{"formula": "zincblende gallium(III) phosphide", "sg": "F4̄3m, #216", "case": "tantalum atom occupying a gallium lattice site, ground-state configuration in each charge state", "xc": "HSE06", "remark": "not checked against measurements", "relaxation volume in charge state +1 with the Fermi level at the valence band maximum [Å^3]": 8.4, "relaxation volume for q = +1, EF at the CBM [Å^3]": 5.1, "biaxial strain coefficient of the defect formation energy ((001) plane, tensile positive), lowest value over all orientations, charge state +1, Fermi energy at the valence-band edge [meV/%]": -65, "biaxial strain coefficient of the defect formation energy ((001) plane, tensile positive), highest value over all orientations, charge state +1, Fermi energy at the valence-band edge [meV/%]": -27, "lowest slope of formation energy vs. tensile strain among defect orientations, uniaxial stress along [110], charge +1, Fermi level at the valence band maximum [meV/%]": -32, "formation energy change per unit tensile strain under [110] uniaxial stress, highest value over orientations, q = +1, EF at the valence band maximum [meV/%]": -13}